Calculated properties

| crystal | space group | case | lab value | method | computed direct band gap [eV] |
|---|---|---|---|---|---|
| tetragonal Al2Pt2VTa | P-4m2 | - | - | DFT (r2SCAN) | 0.236 |
| tetragonal ordered Mg0.5Cd0.25Zn0.25O | P4mm | -4.5% biaxial strain in (001), no Poisson relaxation | - | HLE17 | 2.886 |
| tetragonal GaAuTe2 | I-42d | keeping the AuAlTe2 lattice | - | hybrid DFT (HSE06) | 0.261 |
| trigonal ordered Mg0.5Zn0.5Se | P3m1 | at 3 GPa | - | hybrid DFT (HSE06) | 2.954 |
| orthorhombic Ca2CdSbBi | Cmc2_1 | - | - | hybrid DFT (HSE06) | 0.679 |
| monoclinic ScBrI2 | C2/m | at 3 GPa | - | DSH | 2.844 |
| tetragonal ordered ZnSe0.5Te0.5 | I-42d | - | ZnSe0.5Te0.5 (alloy, F-43m): band gap 2.12 eV | r²SCANh | 2.309 |
| orthorhombic HfO2 | Pmn2_1 | sheared by +3.38% between the [100] and [010] axes | unstrained HfO2 (phase not stated): smallest direct gap 5.9 eV | r²SCAN+D3(BJ)-ATM | 4.609 |